Compound	Case	Theory	Shortest Ti-Al distance from the solute [Å]	Shortest Ti-Sc distance from the solute [Å]	net atomic charge of the Ti solute (Bader) [e]	Hirshfeld-partitioned magnetic moment of solute Ti [μ_B]	Voronoi volume V_V of solute Ti [Å^3]
Ti_Al substitutional defect in the Σ11(113)[1-10] STGB of AuCu3-type Al3Sc	preferred segregation site, areal solute density 1/1.11 nm⁻²	r2SCAN	2.90	2.93	0.60	1.34	18.3